compound, system, functional, remark, result
gas-phase reaction Al(CH3)3 + Si(OH)(NH2)3 → Al(OSi(NH2)3)(CH3)2 + CH4, second reactant: a molecular model of a silanol on nitride; surface modeled: silicon nitride, CCSD(T)//ωB97X-D3(BJ), not checked against measurements, activation enthalpy at 298 K relative to the separated reactants on the singlet surface -29.5 kJ/mol
gas-phase reaction GeH3I → GeH2 + HI, -, PBE0-D3(BJ), not checked against measurements; the saddle lies below the separated products, enthalpy of activation at 298 K (one step) 206.2 kJ/mol; entropy of activation at 298 K and 1 bar (one step) 30 J/(mol K)
the gas-phase ligand exchange RhCl(PF3)2 + Zn(C2H5)2 → Rh(C2H5)(PF3)2 + Zn(C2H5)Cl, -, ωB97M-V//ωB97X-D3(BJ), not checked against measurements, activation enthalpy at 298 K relative to the separated reactants on the singlet surface -73.3 kJ/mol
gas-phase reaction Sn(NMe2)4 → SnH(NMe2)3 + MeN=CH2, -, ωB97M(2)//PBE0-D3(BJ), not checked against measurements, enthalpy of activation at 298 K (one step) 232.5 kJ/mol